First-principles data

α-cristobalite SiO2(101) with 4.9 single silanols per nm², reaction O-[C3H9Si]* + Ru(EtCp)2 → O-Ru(EtCp)* + [C3H9Si]EtCp (Ru(EtCp)2 = bis(ethylcyclopentadienyl)ruthenium) at a full inhibitor layer of (dimethylamino)trimethylsilane (bound by SiMe3(NMe2) + H* → SiC3H9* + C2H7N; 2.5 per nm²), less one molecule per cell,, 1.63 nm² cell / rev-vdW-DF2//r2SCAN+rVV10 (remark: not checked against measurements; the separated products may be too high) / overall reaction energy, separated reactants to separated products 3.32 eV
Mo(110) with 0.9×10¹⁴ F/cm² on its terrace, etch step *MoF3 + *F → MoF4(g) (the Mo is an adatom, and takes F from the terrace), periodic surface cell, 1.12 nm² in area / RPBE//r2SCAN+rVV10 (remark: not checked against measurements; the path was followed in a higher electronic state) / E$_{rxn}$ to the adsorbed product state 0.06 eV
surface reaction Ru(CH3)Cl3* + H* ⟶ RuCl3* + CH4* on the Ru(0001) slab / rev-vdW-DF2 (remark: this method puts whole depositions too far uphill) / ΔE$_{rxn}$ (species adsorbed separately) 0.57 eV
BO* → B* + O* on Al/Ir-terminated IrAl(110) / RPBE//rev-vdW-DF2 (remark: not checked against measurements) / ΔE$_{rxn}$ (species adsorbed separately) 1.12 eV
the reaction Ir(acac)* → Ir* + acac* on Ir(211), acac: acetylacetonate / optB88-vdW//rev-vdW-DF2 (remark: this method puts whole depositions too far uphill) / ΔE$_{rxn}$ (species adsorbed separately) -0.15 eV
reaction Ta((CH3)3CN)(NH)* → Ta((CH3)3CN)* + NH* on N-terminated ε-TaN(10-11) / optB88-vdW//rev-vdW-DF2 (remark: this method puts whole depositions too far uphill) / ΔE$_{rxn}$ (species adsorbed separately) 0.20 eV
loss of one I atom from adsorbed SiI$_2$ to the surface, forming SiI* and I*, on Si-terminated MoSi$_2$(112) in the tetragonal phase / RPBE//rev-vdW-DF2 (remark: not checked against measurements; a pose with a barely broken bond is lower; the surface itself rearranges) / ΔE$_{rxn}$ (species adsorbed separately) -0.48 eV
bimolecular surface step from Al(N(CH3)2)3* + TiI4* to Al(N(CH3)2)3I* + TiI3* on Al3Ti(110) terminated by Al atoms / optB88-vdW//rev-vdW-DF2 (remark: this method puts whole depositions too far uphill) / ΔE$_{rxn}$ (species adsorbed separately) 0.29 eV